Simulation summary

formula	symmetry	method	result	measured
Sr2TiVO6	I4/mmm, tetragonal	r2SCAN+U	crystal density 5.24 g/cm³; energy above the convex hull of competing phases 7 meV per atom	-
skutterudite iridium triantimonide	-	r2SCAN+rVV10	crystal density 9.23 g/cm³; energy above the convex hull of competing phases -64 meV per atom; cohesive energy per atom 4.38 eV atom⁻¹	density 9.35 g/cm³ (skutterudite, 298 K, X-ray density)
Mg3AsN	R-3c, rhombohedral	r²SCAN	crystal density 3.61 g/cm³; energy above the convex hull of competing phases -35 meV per atom; cohesive energy per atom 3.45 eV atom⁻¹	-
KBiTe2	Fd-3m	r²SCAN	crystal density 5.66 g/cm³; energy above the convex hull of competing phases 20 meV per atom; cohesive energy per atom 2.63 eV atom⁻¹	-
AgAlP2S6	P-31c, trigonal	r2SCAN+rVV10	crystal density 3.18 g/cm³; energy above the convex hull of competing phases -13 meV per atom; cohesive energy per atom 3.78 eV atom⁻¹	-
ZrNiGa23Al8Sb32	Cm, monoclinic	r2SCAN+rVV10	crystal density 5.27 g/cm³; energy above the convex hull of competing phases 74 meV per atom; cohesive energy per atom 3.25 eV atom⁻¹; Fermi-level density of states 0.06 per eV per atom	-
chalcopyrite BeSiAs2	I-42d, tetragonal	r²SCAN	crystal density 4.09 g/cm³; energy above the convex hull of competing phases -116 meV per atom; cohesive energy per atom 3.84 eV atom⁻¹	-
Pd2Ta5Mo2N6	R3m	r2SCAN+rVV10	crystal density 13.38 g/cm³; energy above the convex hull of competing phases 34 meV per atom; cohesive energy per atom 7.12 eV atom⁻¹; Fermi-level density of states 0.22 per eV per atom	-
Ca12Y18ZnGe18	R-3m, rhombohedral	r²SCAN	crystal density 4.57 g/cm³; energy above the convex hull of competing phases 36 meV per atom; cohesive energy per atom 4.31 eV atom⁻¹; Fermi-level density of states 0.10 per eV per atom	-
Cu2Zn3Ga2	Ibam, orthorhombic	r²SCAN	crystal density 7.81 g/cm³; energy above the convex hull of competing phases 88 meV per atom; cohesive energy per atom 2.56 eV atom⁻¹; Fermi-level density of states 0.22 per eV per atom	-
HfZr4N6	C2/m, monoclinic	r²SCAN	crystal density 7.40 g/cm³; energy above the convex hull of competing phases 28 meV per atom; cohesive energy per atom 7.11 eV atom⁻¹; Fermi-level density of states 0.24 per eV per atom	-
Ti13Rh4Pt15N6	Pm-3m	GGA-PBEsol	crystal density 13.49 g/cm³; Fermi-level density of states 0.67 per eV per atom	-
InSn2Te2Br	P21/m	r2SCAN+rVV10	crystal density 5.93 g/cm³; cohesive energy per atom 3.10 eV atom⁻¹	-
hexagonal barium aluminum oxide	P63, hexagonal	r²SCAN	crystal density 4.07 g/cm³; energy above the convex hull of competing phases -23 meV per atom; cohesive energy per atom 6.27 eV atom⁻¹	-
Li8GeO6	P63cm	r²SCAN	crystal density 2.69 g/cm³; energy above the convex hull of competing phases 4 meV per atom; cohesive energy per atom 4.31 eV atom⁻¹	-
Ba2NiGe2	P-1, triclinic	r²SCAN	crystal density 5.64 g/cm³; energy above the convex hull of competing phases 69 meV per atom; cohesive energy per atom 3.84 eV atom⁻¹; Fermi-level density of states 0.32 per eV per atom	-